First-principles data

Task: estimate the RPBE ΔSCF on r²SCAN+rVV10 geometries result for a surface Co atom (bonded to H and 7 Si; 0.6 Å below the adsorbate-free surface's top heavy atom) beside reacted H2Se (split into HSe (on Co and Si) and H (on Co)) on uncovered (111) face of CoSi₂ with a terminal silicon–cobalt–silicon trilayer (adsorbed at an areal density of 0.91/nm²) (remark: its lab check passed, but had no case like this; other products may be lower).
Answer: core-level Co 2p3/2 binding-energy shift (relative to the substrate's own line) 0.00 eV

Task: estimate the RPBE ΔSCF on r²SCAN+rVV10 geometries result for a surface Co atom (bonded to 9 Co, and to F of the adsorbate; 0.2 Å above the adsorbate-free surface's top heavy atom; one of 6 alike) beside reacted MoF6 (split into F5Mo (on Co) and F (on Co)) on bare Co(0001) (coverage 1.19 per nm²) (remark: its lab check passed, but had no case like this; other products may be lower; about the mean of a spin-split line).
Answer: core-level Co 2p3/2 binding-energy shift (relative to the substrate's own line) -0.23 eV